Computed values

DFT-LDA gives hexagonal YSi2 (space group #191) (+1% strain applied along the [0001] axis) a D(E) averaged from about 0.2 eV below to about 0.2 eV above E_F of 0.575 states/eV per atom and an average Fermi velocity of 7.079 10⁵ m/s.

SCAN gives tetragonal Pb3PdP4 (space group #121) a D(E) averaged from about 0.2 eV below to about 0.2 eV above E_F of 0.241 states/eV per atom.

GGA-PBEsol predicts that Nb2GaC (space group R-3m) (on the lattice of V2GaC) has a D(E) averaged from about 0.2 eV below to about 0.2 eV above E_F of 0.349 states/eV per atom and an average Fermi velocity of 6.026 10⁵ m/s.

AM05 gives tetragonal CoPt4CrP (space group #123) (remark: doubtful) a D(E) averaged from about 0.2 eV below to about 0.2 eV above E_F of 1.158 states/eV per atom, a spin polarization near the Fermi level of 88.08 % and a largest on-site spin moment of 2.512 μB.

r²SCAN+rVV10+SOC predicts that trigonal Nb3HfC2P2 (space group #156) has a D(E) averaged from about 0.2 eV below to about 0.2 eV above E_F of 0.243 states/eV per atom.

HSE06+D3(BJ) gives orthorhombic Si2C3 (space group #74) a D(E) averaged from about 0.2 eV below to about 0.2 eV above E_F of 0.164 states/eV per atom.

BEEF-vdW predicts that hexagonal CuTiSc (space group #189) has a D(E) averaged from about 0.2 eV below to about 0.2 eV above E_F of 1.237 states/eV per atom, a spin polarization near the Fermi level of 25.02 % and a largest on-site spin moment of 0.447 μB.

DFT-LDA predicts that cubic MnMoTa2 (space group #225) has a D(E) averaged from about 0.2 eV below to about 0.2 eV above E_F of 0.685 states/eV per atom and an average Fermi velocity of 4.618 10⁵ m/s.

r²SCAN predicts that Ti3Sn (space group Pmmn) (+2% uniaxial strain along [001], other dimensions held) has a D(E) averaged from about 0.2 eV below to about 0.2 eV above E_F of 1.069 states/eV per atom, a total energy per atom referenced to zero strain of 4.126 meV per atom and a uniaxial stress (tension positive) of 4.092 GPa.

GGA-PBEsol predicts that cubic Co3Si (space group #225) has a D(E) averaged from about 0.2 eV below to about 0.2 eV above E_F of 1.362 states/eV per atom, an average Fermi velocity of 2.009 10⁵ m/s, a spin polarization near the Fermi level of -68.90 % and a largest on-site spin moment of 1.453 μB.

DFT-LDA predicts that cubic Co2MnGe (space group #225) ((111) biaxial strain, ε = -2%) has a D(E) averaged from about 0.2 eV below to about 0.2 eV above E_F of 0.308 states/eV per atom, an average Fermi velocity of 5.184 10⁵ m/s, a spin polarization near the Fermi level of 94.25 % and a largest on-site spin moment of 3.202 μB. Experiment gives unstrained Co2MnGe (Fm-3m) an ordered moment of 3.61 μB (for Mn, spin moment, neutron scattering).

r²SCAN-L gives monoclinic In4Pd2CaSrSi2 (space group #5) a D(E) averaged from about 0.2 eV below to about 0.2 eV above E_F of 0.273 states/eV per atom.